Calculations on gallium orthotantalate (GaTaO4) in Cmmm with DFT-r2SCAN yield a rms displacement along one axis at 0 K (Ga) of 0.037 Å, a rms displacement along one axis at 0 K (Ta) of 0.029 Å and a rms displacement along one axis at 0 K (O) of 0.052 Å. With DFT-r2SCAN, we obtain for CuNbO3F in P-1 (at 600 K) a lattice thermal conductivity of 3.8 W/(m K), an isotopically pure lattice thermal conductivity of 3.8 W/(m K), a lattice thermal conductivity in 100 nm grains of 3.2 W/(m K), a lattice thermal diffusivity of 1.2 mm²/s, an isochoric heat capacity of 3.07 MJ/(m³ K) and a heat capacity weighted anharmonic linewidth percent of frequency of 4.5.